Si dangling bond (backed by two O and one Si) with Sb in place of the Si near the interface of SiO2 on Si(110), depth in a-SiO2 = 1.4 Å, relative to interface 1 / HISS (remark: one site in one model; shallow levels aren't counted) / stable charge across the gap of Si 0.00 e
N dangling bond (back-bonded to two Si atoms) with added H near the Si3N4/Si(001) interface, depth in a-Si3N4 = 0.6 Å, relative to interface 2 / HSE06 (remark: one site in one model; shallow levels aren't counted; a lower structure may be missing) / stable charge across the gap of Si 0.00 e
missing O atom near the interface of an Al2O3 film on Si(001), defect 4.3 Å deep in amorphous Al2O3 from its interface (no. 1) with the top surface of (001)-oriented Si, at a site bound to 3 Al / HISS (remark: one site in one model; shallow levels aren't counted; includes a wider rearrangement of the stack; a lower structure may be missing) / stable charge across the gap of Si 2 e
Si dangling-bond site (backing atoms Si, Si, O) with incorporated chlorine in the vicinity of the interface of HfO2 with (001)-oriented Si, 0.5 Å deep in Si, interface 1, top HfO2/Si(001) interface / r2SCAN (remark: one site in one model; shallow levels aren't counted; a lower structure may be missing; the passivant also bonds to other atoms) / stable charge across the gap of Si 0.00 e
a regular Si-Si bond with added O near the interface of Si4O5N2 on Si(001), 1.0 Å into the Si from interface 1 / r2SCAN (remark: one site in one model; shallow levels aren't counted) / stable charge across the gap of Si 0.00 e
O vacancy near the interfaces of HfO2 over SiO2 on Si(001), a-SiO2 on the top Si(001) face, 2.2 Å into the SiO2 from interface 1, site coordination 2 Si / HSE06 (remark: one site in one model; shallow levels aren't counted) / stable charge across the gap of Si 0.00 e
missing N atom near the interface of a Si2N2O film on Si(001), within a-Si2N2O, 4.6 Å beyond interface 2, first shell of 3 Si / HSE06 (remark: one site in one model; shallow levels aren't counted) / stable charge across the gap of Si 1 e